Simulation summary

Task: estimate the rev-vdW-DF2 result for the conversion of adsorbed CCCH<sub>2</sub>CH<sub>2</sub>CHO and adsorbed oxygen into adsorbed CCCH<sub>2</sub>CH<sub>2</sub>CO and adsorbed OH on Ir(100).
Answer: C-H bond length in the transition state (breaking bond) 1.27 Å, H–O distance in the transition state, forming bond 1.34 Å, modulus of the imaginary harmonic frequency of the transition structure on a rigid slab 1085 1/cm, Bader charge on the adsorbate in the transition state (net) -1.31 e and ΔZPE‡ (forward) -0.05 eV

Task: estimate the rev-vdW-DF2 result for the Mo((CH<sub>3</sub>)<sub>3</sub>CN)2(N(CH<sub>3</sub>)<sub>2</sub>)2* → Mo((CH<sub>3</sub>)<sub>3</sub>CN)2(CH<sub>3</sub>NCH<sub>2</sub>)(N(CH<sub>3</sub>)<sub>2</sub>)* + H* step on Mo(110) with a preadsorbed CN layer of 4.6 nm⁻² (1.75 nm² of surface per periodic cell) (remark: the surface itself rearranges; the layer rearranges into a higher form than its reference, and a lower one may exist).
Answer: C-H bond length in the transition state (breaking bond) 1.71 Å, modulus of the imaginary harmonic frequency of the transition structure on a rigid slab 740 1/cm, Bader charge on the adsorbate in the transition state (net) -1.46 e and ΔZPE‡ (forward) -0.16 eV

Task: estimate the rev-vdW-DF2 result for the reaction CH3CH2I* → CH2CH2I* + H* on Ru(0001) precovered with 1.3 hfac per nm² (1.59 nm² cell, hfac: hexafluoroacetylacetonate) (remark: a reactant or product has no intact minimum; further bonds break past the saddle).
Answer: C-H bond length in the transition state (breaking bond) 1.19 Å, modulus of the imaginary harmonic frequency of the transition structure on a rigid slab 51 1/cm, Bader charge on the adsorbate in the transition state (net) 0.12 e and ΔZPE‡ (forward) -0.12 eV